r2SCAN+D3(BJ)-ATM gives rhombohedral ordered Ca$_{2}$NCl$_{0.5}$I$_{0.5}$ [R-3m, rhombohedral] a V/N of 20.5 Å³/atom.
PET-OMat-S (machine-learned potential) predicts that monoclinic Gd$_{3}$RbTl$_{2}$S$_{6}$ [C2/m, monoclinic] has a v$_{t}$ (polycrystal) of 2.088 km/s and an elastic Debye temperature θ$_{D}$ of 228.7 K.
r²SCAN gives monoclinic In$_{3}$AsS$_{3}$ [Cm, monoclinic] a V/N of 28.1 Å³/atom.
HSE predicts that tetragonal TiVGe [I4/mmm, tetragonal] (remark: without LO-TO splitting) has a maximum zone-center phonon frequency (no LO-TO splitting) of 327 cm^-1.
PBEsol+DMFT predicts that tetragonal Ta$_{2}$MoLi [P4/mmm, tetragonal] has a largest persistent d-electron local moment in the paramagnet of 0.059 μ_B, a largest unscreened (instantaneous) d-shell local moment of 1.684 μ_B and a quasiparticle mass enhancement of 1.023.
r²SCAN gives tetragonal TaVTi$_{4}$Ga$_{2}$ [I4/mmm, tetragonal] (+2% biaxial strain parallel to (001)) a total magnetic moment per atom of 0.33 μB per atom.
r²SCAN predicts that tetragonal Pd$_{7}$In [I4/mmm, tetragonal] (+1% strain applied along the [100] axis) has a lowest zone-center optical phonon frequency (negative if imaginary) of 92.51 cm^-1.
HSE predicts that NbWB2 [Amm2] has a formation enthalpy of -0.68 eV/atom.
HSE predicts that beta1-Cu3Al [Fm-3m] (-1% uniaxial strain along [001]) (remark: without LO-TO splitting) has a maximum zone-center phonon frequency (no LO-TO splitting) of 281 cm^-1.
PET-OMat-S (machine-learned potential) gives KLaSSe [R3m] a lowest zone-center optical phonon frequency (negative if imaginary) of 85.16 cm^-1, an average lattice thermal conductivity at 300 K of 2.732 W m⁻¹ K⁻¹, a 300 K lattice thermal conductivity (LTC) transverse to the c axis of 3.506 W m⁻¹ K⁻¹, a c-axis lattice thermal conductivity at 300 K of 1.185 W m⁻¹ K⁻¹ and an isotopically pure lattice thermal conductivity κ$_{pure}$ at 300 K, averaged over x, y and z of 2.756 W m⁻¹ K⁻¹.
RPA@PBEsol predicts that rhombohedral PtAl$_{4}$ [R-3m, rhombohedral] (remark: doubtful: it includes the strain energy of another functional's geometry) has a formation enthalpy of -0.33 eV/atom.
WC predicts that zinc-blende BeS [F-43m, cubic] (+1% biaxial strain parallel to (111)) has a V/N of 14.5 Å³/atom.
HISS predicts that monoclinic In$_{3}$Al$_{2}$GaP$_{6}$ [C2/m, monoclinic] has a V/N of 18.2 Å³/atom.
PBEsol on HSE06 bands + spin-orbit coupling predicts that rhombohedral InGaZnO$_{4}$ [R3m, rhombohedral] (8 GPa) has a 300 K electron mobility averaged over x, y and z of 319.4 cm2/V·s, an electron mobility perpendicular to the c axis at 300 K of 339.4 cm2/V·s and a mobility of electrons parallel to the c axis at T = 300 K of 279.2 cm2/V·s. Experiment gives InGaZnO4 (amorphous) an electron mobility of 10 cm²/(V s) (Hall mobility, low-quality film (low laser fluence), annealed at 400 C), an electron mobility of 15 cm²/(V s) (Hall mobility, high-quality film, as deposited, 3-5e19 carriers per cm3) and an electron mobility of 19 cm²/(V s) (Hall mobility, high-quality film, annealed at 400 C).
GGA-PBEsol predicts that TiCuZnGa [Pmmm] has a resistivity ρ at 300 K of 19.7 μΩ-cm.
HSE gives tetragonal MgRh$_{2}$B$_{2}$ [I4/mmm, tetragonal] (lattice parameters set to MgCo$_{2}$B$_{2}$ values) a density of states N(E) averaged over approximately E$_{F}$ ± 0.2 eV of 0.147 states/eV per atom.
GGA-PBEsol predicts that tetragonal TaNi$_{6}$Sn [P4/mmm, tetragonal] has a density of states N(E) averaged over approximately E$_{F}$ ± 0.2 eV of 0.569 states/eV per atom, a polycrystalline shear modulus in the Voigt-Reuss-Hill approximation of 94.64 GPa, an E$_{VRH}$ of 247.2 GPa, an elastic modulus C$_{11}$ of 309.9 GPa, an elastic modulus C$_{12}$ of 165.7 GPa and an elastic modulus C$_{13}$ of 166.3 GPa.
r²SCAN predicts that tetragonal Pt$_{2}$CuAl$_{3}$ [P4/mmm, tetragonal] has an a-axis lattice constant of 3.110 angstrom, a length of lattice vector c of 8.658 angstrom, a calculated density of 10.60 g/cm^3, an average nearest-neighbor distance ⟨d$_{NN}$⟩ of 2.622 angstrom and a mean separation ⟨d⟩ between platinum and its 8 closest neighbors of 2.645 angstrom.
vdW-DF3-opt1 predicts that hexagonal Mg$_{3}$AgGa$_{2}$Al$_{3}$ [P-62m, hexagonal] has a formation enthalpy of -0.15 eV/atom.
HSE gives rhombohedral CaAgSCl [R3m, rhombohedral] a calculated minimum direct energy gap of 2.845 eV.
r²SCAN predicts that tetragonal NiAg$_{2}$SnTe$_{4}$ [I-42m, tetragonal] has a calculated density of 6.199 g/cm^3, an average nearest-neighbor distance ⟨d$_{NN}$⟩ of 2.588 angstrom, an a-axis lattice constant of 6.109 angstrom, a length of lattice vector c of 12.97 angstrom and a mean distance between the nickel site and the 4 closest atoms of 2.468 angstrom.
GGA-PBEsol predicts that orthorhombic ordered LaSb$_{0.2}$P$_{0.8}$ [Immm, orthorhombic] has a calculated E$_{gap}$ of 0.00 eV.
BEEF-vdW predicts that monoclinic BaSiP$_{2}$O$_{8}$ [C2/m, monoclinic] (1.5 GPa) has a V/N of 12.7 Å³/atom.
evGW0@r2SCAN predicts that monoclinic TiS$_{2}$ [C2/m, monoclinic] (lattice parameters set to ZrS$_{2}$ values) has a calculated E$_{gap}$ of 1.35 eV. When unstrained TiS2 (C6 (CdI2 type), P-3m1) is measured, the optical gap is 0.7 eV (298 K, near-stoichiometric, slightly Ti-rich).
GGA-PBEsol gives rhombohedral ScLiGa$_{2}$ [R-3m, rhombohedral] a lowest zone-center optical phonon frequency (negative if imaginary) of 150.7 cm^-1, a basal-plane resistivity due to electron-phonon scattering at 300 K of 33.88 μΩ-cm, a phonon resistivity ρ$_{ph}$ parallel to c at T = 300 K of 25.64 μΩ-cm, an electron-phonon mass enhancement parameter λ of 0.417 and an electron mean free path at 300 K of 6.397 nm.
HSE predicts that tetragonal WAgGa$_{2}$ [P4/mmm, tetragonal] has a formation enthalpy of 0.24 eV/atom.
GGA-PBEsol gives orthorhombic LaBiGa$_{2}$O$_{6}$ [Imm2, orthorhombic] a compression modulus of 170 GPa.
LDA (VWN) predicts that GaBNAs [P-6m2] (+1% biaxial strain in the (0001) plane) (remark: doubtful: the gap is so narrow that the bands may be crossed or inverted) has a calculated E$_{gap}$ of 0.11 eV.
HISS predicts that AgCuGa2Te3S [Cm] (+3% biaxial strain in the (001) plane) has a V/N of 26.9 Å³/atom.
rVV10 predicts that monoclinic TiSn$_{2}$Se$_{6}$ [C2/m, monoclinic] (lattice parameters set to ZrSn$_{2}$Se$_{6}$ values) has a calculated E$_{gap}$ of 0.00 eV.
HSE predicts that tetragonal Ta$_{3}$W$_{2}$Rh [P4/mmm, tetragonal] has a calculated E$_{gap}$ of 0.00 eV.
PET-MAD-S 1.6 (machine-learned potential) gives rhombohedral ordered Hg$_{0.75}$Cd$_{0.25}$Se$_{0.5}$Te$_{0.5}$ [R3m, rhombohedral] (lattice parameters set to Hg$_{3}$ZnSe$_{2}$Te$_{2}$ values) a lowest zone-center optical phonon frequency (negative if imaginary) of 13.68 cm^-1.